Sr4As2ClBr (P2/m) (+2% biaxial strain in the (100) plane) was studied in HSE06 hybrid DFT, where its calculated band gap equals 2.1 eV. Ba$_{2}$SCl$_{2}$ (P$\bar{3}$m1) was studied in HSE06+D3, where its calculated band gap equals 4.5 eV. Within HSE06 hybrid DFT, ordered AlP$_{0.4}$As$_{0.6}$ (I$\bar{4}$m2) (+2% biaxial strain parallel to (110)) is found to have a calculated band gap of 1.9 eV. Within GGA-PBEsol, T′-phase lanthanum cuprate (-1.5% biaxial strain parallel to (100)) is found to have a calculated band gap of 0.0 eV. Within GGA-PBEsol, AuInS$_{2}$ (P$\bar{4}$m2) is found to have a calculated band gap of 0.0 eV. HfCu2 (P6/mmm) (+2.25% biaxial strain in the (0001) plane) was studied in HSEsol, where its calculated band gap equals 0.0 eV. Ti2Al3 (C2/m) was studied in GGA-PBEsol, where its calculated band gap equals 0.0 eV. Within HSE06 hybrid DFT, KNa$_{3}$SiCN$_{4}$ (Cm) is found to have a calculated band gap of 2.2 eV. Within HSE03, Cu$_{2}$SiO$_{4}$ (I$\bar{4}$2d) (+0.8% biaxial strain parallel to (001)) (remark: doubtful) is found to have a calculated band gap of 2.2 eV. Within r2SCAN meta-GGA, Sn$_{3}$SeTe$_{2}$ (C2/c) is found to have a calculated band gap of 0.0 eV. Within HSE06 hybrid DFT, ordered Mg$_{0.25}$Cd$_{0.25}$Hg$_{0.5}$Te (Cm) is found to have a calculated band gap of 0.8 eV. Rb$_{3}$TaSeTe$_{3}$ (R3m) was studied in DSH, where its calculated band gap equals 3.0 eV. Within r2SCAN+D3(BJ)-ATM, CH$_{5}$NO$_{2}$ (Pc) (at 4 GPa) is found to have a calculated band gap of 4.5 eV. Within HSE06 hybrid DFT, NbPO$_{5}$ (niobium oxyphosphate) (P4/nmm) (+1.6% biaxial strain parallel to (100)) is found to have a calculated band gap of 5.0 eV. LiTiPtIn (F$\bar{4}$3m) was studied in HSE06 hybrid DFT, where its calculated band gap equals 1.4 eV. Within HSE06 hybrid DFT, ScHfN2 (P4/mmm) is found to have a calculated band gap of 0.0 eV. Within HSE06+D3, ordered AlSCl$_{0.5}$Br$_{0.5}$ (Cm) (+1.2% biaxial strain parallel to (010)) is found to have a calculated band gap of 4.5 eV. Pb$_{3}$Si$_{2}$ (R$\bar{3}$m) (lattice fixed to that of Sn$_{3}$Si$_{2}$) was studied in r2SCAN+SOC, where its calculated band gap equals 0.0 eV. SrAg$_{2}$PbCl$_{6}$ (R$\bar{3}$) (at 4.5 GPa) was studied in evGW0@r2SCAN, where its calculated band gap equals 5.1 eV. Within M05, ordered Mg$_{0.6}$Cd$_{0.4}$Se (I$\bar{4}$m2) (lattice fixed to that of Mg$_{3}$Hg$_{2}$Se$_{5}$) is found to have a calculated band gap of 3.7 eV. Within r2SCAN+SOC, NbW$_{5}$Ta$_{2}$ (I4/mmm) is found to have a calculated band gap of 0.0 eV. Within revTPSS, Ta2RuAl3 (P63/mmc) is found to have a calculated band gap of 0.0 eV. ZrPt$_{7}$ (Fm$\bar{3}$m) was studied in HSE12+SOC, where its calculated band gap equals 0.0 eV. Within HSE06 hybrid DFT, NiAl$_{2}$ (Fm$\bar{3}$m) is found to have a calculated band gap of 0.0 eV.